PBEsol+D3 gives monoclinic Al2Te2S3 [No. 12] (remark: doubtful: it relaxed to a cell whose proportions differ from the given one's by over 8%) a heat of formation of -0.6 eV atom⁻¹.
DFT (LDA) predicts that hexagonal AuHfB4 [No. 191] has a heat of formation of -0.1 eV atom⁻¹.
DFT (LDA) predicts that hexagonal WC (tungsten carbide) [No. 194] has a heat of formation of -0.1 eV atom⁻¹. In experiments on WC (α, P-6m2), the formation enthalpy is -9.67 kcal/mol (298.15 K).
DFT-PBEsol gives tetragonal Mn4N3 [No. 139] (remark: doubtful) a heat of formation of -0.4 eV atom⁻¹.
PET-MAD-S 1.6 (machine-learned potential) predicts that tetragonal ZnSr2F6 [No. 139] has a heat of formation of -3.6 eV atom⁻¹.
WC gives tetragonal Pt5ScAs [No. 123] (remark: doubtful: it includes the strain energy of another functional's geometry) a heat of formation of -0.8 eV atom⁻¹.
SG4 gives RbInBiH [P3m1] a heat of formation of -0.2 eV atom⁻¹.
DFT-PBEsol gives monoclinic Bi2In8AsP3 [No. 6] a heat of formation of 0.0 eV atom⁻¹.
SevenNet-l3i5 (machine-learned potential) gives rhombohedral GaNi3Ca2 [No. 166] a heat of formation of -0.3 eV atom⁻¹.
PET-OMat-S (machine-learned potential) gives orthorhombic Al4PdCa [No. 63] a heat of formation of -0.5 eV atom⁻¹.
PET-MAD-S 1.6 (machine-learned potential) gives trigonal Ag2Mg2Sr3P4 [No. 164] a heat of formation of -1.0 eV atom⁻¹.
PET-OMAD-S (machine-learned potential) predicts that orthorhombic Mo2NbGe2Si4 [No. 42] has a heat of formation of -0.5 eV atom⁻¹.